Computed values

Compound, Space group, Method, Bulk modulus [GPa], experiment
Al6N5Sb, Cm, PET-OMat-S (machine-learned potential), 98, -
monoclinic CSi7, "Pm, No. 6", PET-OMat-S (machine-learned potential), 99, -
trigonal Ga3P2As, "P3m1, No. 156", GFN1-xTB (tight binding), 65, -
lonsdaleite Si, -, MACE-MPA-0 (machine-learned potential), 86, Si (Fd-3m): bulk modulus = 97.7 GPa
Cd6S3Se2Te, Cm, PET-OMat-S (machine-learned potential), 46, -
cubic NiCu2, "Fm-3m, No. 225", PET-OMat-S (machine-learned potential), 118, -
Al4Te2SeS, P3m1, PBE+D3(BJ), 29, -
Mg2In2O5, P63/mmc, PBE, 127, -
Ga4SbAs3, P-43m, GFN1-xTB (tight binding), 57, -
La2PdCuSb4, P-4m2, PET-MAD-S 1.6 (machine-learned potential), 64, -
cubic CaTiO3, "Pm-3m, No. 221", PBE, 176, "CaTiO3 (GdFeO3-type perovskite, Pnma): bulk modulus = 171 GPa (isothermal, from high-pressure compression)"
Pd, -, LDA, 230, bulk modulus = 180 GPa (fcc)